Crystal & Space group & Case & Functional & Result & experiment \\
\hline
face-centered cubic aluminum & - & pressurized to 12 GPa & PBEsol & cell parameter a 3.867 Å; mass density 3.099 g/cm^3; average nearest-neighbor distance 2.734 Å; shortest Al nearest-neighbour distance 2.734 Å; longest Al–neighbour distance in the first coordination sphere 2.734 Å; relative volume change -10.62 % & Al (Fm-3m) at ambient pressure: density = 2.7 g/cm³ (cast); Al (face-centered cubic, Fm-3m) at ambient pressure: a = 4.05 Å \\
SiGe & P-6m2 & +2.4% biaxial strain in the (0001) plane & r2SCAN & cell parameter a 3.999 Å; unit-cell edge length c 6.417 Å; mass density 3.763 g/cm^3; average nearest-neighbor distance 2.405 Å; shortest Ge nearest-neighbour distance 2.439 Å; longest Ge–neighbour distance in the first coordination sphere 2.477 Å & - \\